Computed values

stannic selenide (SnSe2) [Fd-3m, No. 227] by DFT-HSE06 => calculated bandgap 1.02 eV; vs observed: SnSe2 (phase not stated): band gap 1.0 eV (single crystal, indirect, forbidden transitions, optical absorption)
ZnCu2Ca2O2S2 [I4/mmm, No. 139] by DFT-PBEsol => calculated smallest direct gap 1.304 eV
Bi2S2Se [Pnnm, No. 58] by DFT-r2SCAN => directionally averaged hole effective mass (harmonic mean) 0.255 m₀
ReUB3 [P6_3/mmc, No. 194], (0001) in-plane biaxial strain of +3.6% by LDA+SOC (remark: without LO-TO splitting) => top zone-centre optical mode 868 cm^-1
Mo2TiWSe8 [Imm2, No. 44] by PET-MAD-S 1.6 (machine-learned potential) (remark: doubtful: it includes the strain energy of another functional's geometry) => heat of formation -0.80 eV/atom
In3PAsSb [P3m1, No. 156] by OFR2 (remark: doubtful: it includes the strain energy of another functional's geometry) => heat of formation -0.23 eV/atom
CaIrO3-type magnesium metagermanate, (001) in-plane biaxial strain of -1% by LAK => conduction-band effective mass 0.32 m₀
Co2PtPd [P4/mmm], +1% uniaxial strain along [001], other dimensions held by SevenNet-l3i5 (machine-learned potential) => tension-positive uniaxial stress 2.797 GPa
CuK2 [P6/mmm, No. 191] by DFT-r2SCAN => elastic stiffness coefficient c44 1.91 GPa
TiZr2HfN2 [Amm2, No. 38] by DFT-HSE06 (remark: doubtful: it includes the strain energy of another functional's geometry) => heat of formation -1.35 eV/atom
NbMnSr2O6 [I4/m, No. 87] by MACE-MPA-0 (machine-learned potential) => ΔE relative to Fm-3m -25.29 meV per atom
Cu8W [I4/mmm, No. 139] by DFT-PBEsol => cell volume per atom 11.9 Å^3/atom
NiCoW2Si2 [R-3m, No. 166] by PET-OMat-S (machine-learned potential) => softest optical mode frequency at q = 0 (negative if unstable) 121.4 cm^-1
Cu4Pt3 [R3m, No. 160], under 3 GPa pressure by DFT-PBEsol => cell volume per atom 13.0 Å^3/atom
GeBr3 [R-3, No. 148], at the lattice parameters of SiBr3 by DFT (LDA) => calculated bandgap 2.56 eV
Pt3Co [P4/nmm, No. 129] by EAM (force field) => K_0 244 GPa
La4SbP2Se [P2/m] by DFT-PBEsol => heat of formation -1.63 eV/atom
Fe3GaBa2O8 [P3, No. 143] by DFT-HSE06 (remark: not the ground state) => maximum atom-resolved spin moment 3.958 μB
GaAlTa6P [P-6, No. 174] by r2SCAN+D3(BJ) => cell volume per atom 16.4 Å^3/atom
Co3HfSi4 [Pm, No. 6] by PET-OMat-S (machine-learned potential) (remark: doubtful: it relaxed to a cell whose proportions differ from the given one's by over 8%; without LO-TO splitting) => top zone-centre optical mode 462 cm^-1
CdIn2ZnF6 [P4/mmm, No. 123], under 3 GPa pressure by DFT-PBEsol => cell volume per atom 14.9 Å^3/atom
Sn2SSe3 [Pmn2_1, No. 31] by DFT-r2SCAN => calculated smallest direct gap 0.963 eV
Ba5SSe4 [Immm, No. 71] by SevenNet-0 (machine-learned potential) => cell volume per atom 36.3 Å^3/atom
α-trilithium nitride, +2% (0001) biaxial strain, out-of-plane dimension fixed by AM05 (remark: without LO-TO splitting) => top zone-centre optical mode 674 cm^-1
Y4CaSrO8 [Amm2, No. 38] by mBJ => calculated bandgap 4.49 eV
NiPt4Fe5 [Pmmm, No. 47] by MACE-MPA-0 (machine-learned potential) => K_0 195 GPa
AuPd2V [Cmcm, No. 63] by DFT-HSE06 (remark: not the ground state) => calculated bandgap 0.00 eV
AuLi3F6 [R3, No. 146] by DFT-r2SCAN (remark: doubtful: a missing or small moment may come from starting with too little spin, or none) => heat of formation -2.26 eV/atom
Ti2WZr2C5 [R3m, No. 160], R3m configuration, 12% heteroatomic pairs by r2SCAN+SOC => near-Fermi-level density of states (DOS, window half-width ≈ 0.4 eV) 0.210 states/eV per atom
Mg5PbSe6 [C2/m, No. 12] by MACE-MPA-0 (machine-learned potential) => heat of formation -1.09 eV/atom
CdZnAu2Mg4Ba2 [P4mm, No. 99] by DFT-r2SCAN (remark: doubtful) => near-Fermi-level density of states (DOS, window half-width ≈ 0.4 eV) 0.563 states/eV per atom
iron rhodium (FeRh) [Pmma, No. 51] by DFT (LDA) (remark: not the ground state) => calculated bandgap 0.00 eV